reaction star-C4* → CCC* + C* on Al/Ir-terminated IrAl(110), star-C4: three bare carbon atoms around a fourth
functional: rev-vdW-DF2
C-C distance in the transition state (breaking bond): 2.22 Å
magnitude of the transition state's imaginary frequency (rigid slab): 233 cm-1
net Bader charge on the adsorbate in the transition state: -2.06 e
zero-point correction to the forward barrier: -0.05 eV

CH3C(CH)O* → CH3CO* + CH* on Ir(211)
functional: rev-vdW-DF2
C-C distance in the transition state (breaking bond): 1.78 Å
magnitude of the transition state's imaginary frequency (rigid slab): 512 cm-1
net Bader charge on the adsorbate in the transition state: -0.56 e
zero-point correction to the forward barrier: -0.09 eV

reaction CH2C* → CH2* + C* on Mo/Si-terminated tetragonal MoSi2(110)
functional: rev-vdW-DF2
C-C distance in the transition state (breaking bond): 1.96 Å
magnitude of the transition state's imaginary frequency (rigid slab): 379 cm-1
net Bader charge on the adsorbate in the transition state: -2.31 e
zero-point correction to the forward barrier: -0.09 eV

ring-opening reaction of cyclo[C(O)CCHCHCHCCH2CH2]* to adsorbed CCHCHCHCCH2CH2CO over Rh(211)
functional: rev-vdW-DF2
C-C distance in the transition state (breaking bond): 2.04 Å
magnitude of the transition state's imaginary frequency (rigid slab): 549 cm-1
net Bader charge on the adsorbate in the transition state: -0.92 e
zero-point correction to the forward barrier: -0.07 eV

the reaction CHCHC(O)CHCHCCH* → CHCHC(O)CHCHC* + CH* on Mo(110)
functional: rev-vdW-DF2
C-C distance in the transition state (breaking bond): 2.02 Å
magnitude of the transition state's imaginary frequency (rigid slab): 330 cm-1
net Bader charge on the adsorbate in the transition state: -3.09 e
zero-point correction to the forward barrier: -0.06 eV

the reaction CCCCC* → CCC* + C2* on Si-terminated Mo3Si(110)
functional: rev-vdW-DF2
remark: the barrier may be far too high, as the path may not begin at the reactant's lowest pose
C-C distance in the transition state (breaking bond): 2.20 Å
magnitude of the transition state's imaginary frequency (rigid slab): 391 cm-1
net Bader charge on the adsorbate in the transition state: -4.14 e
zero-point correction to the forward barrier: -0.08 eV

the reaction CCC* → C2* + C* on Si-terminated NbSi2(10-12)
functional: rev-vdW-DF2
remark: the saddle has no imaginary mode on a rigid slab; the barrier may be too low, as DFT didn't follow the whole path
C-C distance in the transition state (breaking bond): 2.49 Å
net Bader charge on the adsorbate in the transition state: -4.13 e
zero-point correction to the forward barrier: -0.06 eV

carbon-depositing step CC(O)CHCO* → OCCHCO* + C* on the (10-11) face of ruthenium
functional: rev-vdW-DF2
C-C distance in the transition state (breaking bond): 1.96 Å
magnitude of the transition state's imaginary frequency (rigid slab): 417 cm-1
net Bader charge on the adsorbate in the transition state: -1.38 e
zero-point correction to the forward barrier: -0.08 eV

CH2C(O)O* → CH2* + CO2* on Co(0001)
functional: rev-vdW-DF2
C-C distance in the transition state (breaking bond): 1.97 Å
magnitude of the transition state's imaginary frequency (rigid slab): 394 cm-1
net Bader charge on the adsorbate in the transition state: -1.22 e
zero-point correction to the forward barrier: -0.10 eV

CCHCHCCHC* → CCHCHC* + CHC* on Ni(111)
functional: rev-vdW-DF2
remark: the barrier may be too low, as DFT didn't follow the whole path
C-C distance in the transition state (breaking bond): 2.10 Å
magnitude of the transition state's imaginary frequency (rigid slab): 88 cm-1
net Bader charge on the adsorbate in the transition state: -1.31 e
zero-point correction to the forward barrier: -0.10 eV

the reaction C2H4* → 2 CH2* on Si-terminated CoSi2(111)
functional: rev-vdW-DF2
remark: the barrier may be too low, as DFT didn't follow the whole path
C-C distance in the transition state (breaking bond): 2.18 Å
magnitude of the transition state's imaginary frequency (rigid slab): 268 cm-1
net Bader charge on the adsorbate in the transition state: -1.41 e
zero-point correction to the forward barrier: -0.06 eV

CH3N(CH2)CH2C(CH3)(O)O* → CH3N(CH2)CH2* + CH3C(O)O* on Cu(111)
functional: rev-vdW-DF2
C-C distance in the transition state (breaking bond): 2.05 Å
magnitude of the transition state's imaginary frequency (rigid slab): 423 cm-1
net Bader charge on the adsorbate in the transition state: -0.66 e
zero-point correction to the forward barrier: -0.05 eV

decomposition of surface-bound CCCC to 2 surface-bound C2 fragments on aluminum/nickel-terminated NiAl(110)
functional: rev-vdW-DF2
C-C distance in the transition state (breaking bond): 1.95 Å
magnitude of the transition state's imaginary frequency (rigid slab): 441 cm-1
net Bader charge on the adsorbate in the transition state: -3.14 e
zero-point correction to the forward barrier: -0.03 eV

the reaction chain-C6* → CCCC* + C2* on Al-terminated γ-TiAl(110), chain-C6: a chain of bare carbon atoms
functional: rev-vdW-DF2
C-C distance in the transition state (breaking bond): 2.05 Å
magnitude of the transition state's imaginary frequency (rigid slab): 308 cm-1
net Bader charge on the adsorbate in the transition state: -6.16 e
zero-point correction to the forward barrier: -0.05 eV

the reaction CH2C* → CH2* + C* on Si/Ti-terminated C54-TiSi2(131) (axes a < b < c)
functional: rev-vdW-DF2
C-C distance in the transition state (breaking bond): 2.17 Å
magnitude of the transition state's imaginary frequency (rigid slab): 321 cm-1
net Bader charge on the adsorbate in the transition state: -2.57 e
zero-point correction to the forward barrier: -0.09 eV